First-principles data

alpha-AlF₃ (space group R3̄c, No. 167), Fe-on-Al substitution / HSE (remark: less sure for a partly filled d or f shell; a charge may not be stable; the carriers may be the host's own; the host's gap may be too narrow; this method missed its lab check) / transition level above valence band (+2/+1) 0.08 eV / transition level below conduction band (+2/+1) 10.46 eV
alpha-Al₂O₃, Ce-on-Al substitution / HSE (remark: less sure for a partly filled d or f shell; the host's gap may be too narrow; not checked against measurements) / transition level above valence band (+1/0) 3.84 eV / transition level below conduction band (+1/0) 4.27 eV
B-Ta₂O₅ (space group C2/c, No. 15), Li-on-Ta substitution / DD-RSH-CAM (remark: a charge may not be stable) / transition level above valence band (+1/0) 2.20 eV / transition level below conduction band (+1/0) 3.45 eV / transition level above valence band (0/-1) 2.36 eV / transition level below conduction band (0/-1) 3.29 eV
ferroelectric LiNbO₃, Zn interstitial / r²SCAN with HSE06 band edges + a polaron self-interaction correction (remark: a lower state may be missing; the host's gap is unsure; the guest may have taken a host atom's site) / transition level above valence band (+2/+1) 4.42 eV / transition level below conduction band (+2/+1) 0.61 eV
Ag on W's site in free-standing monolayer 2H-WSe2 / dielectric-dependent range-separated hybrid r²SCAN (remark: a charge is only barely stable; such values missed their lab check) / transition level above valence band (-1/-2) 2.54 eV / transition level below conduction band (-1/-2) 0.04 eV / transition level relative to the vacuum level (-1/-2) -3.23 eV
Zr_Mo-V_Te defect pair in a free-standing 2H-MoTe₂ monolayer / r²SCAN+rVV10 (remark: such values missed their lab check) / transition level above valence band (-1/-2) 1.12 eV / transition level below conduction band (-1/-2) 0.05 eV / transition level relative to the vacuum level (-1/-2) -3.96 eV
alpha-Si₃N₄, Au interstitial / G₀W₀@r²SCAN + r²SCAN relaxation energies (remark: a lower state may be missing; spin-orbit coupling matters here, and is left out; less sure for a partly filled d or f shell; a charge may not be stable; an unsure finite-size correction; the carriers may be the host's own; the host's gap may be too narrow; not converged with the cell's size; not checked against measurements) / transition level above valence band (-3/-5) 6.47 eV
As₂Se₃ (space group C2/m, No. 12), Zr-on-As substitution, 4i lattice site, nearest-neighbour shell of 6 Se atoms, mean separation 2.68 Å / HSE (remark: less sure for a partly filled d or f shell; this method missed its lab check) / transition level above valence band (+1/-1) 0.82 eV / transition level below conduction band (+1/-1) 0.20 eV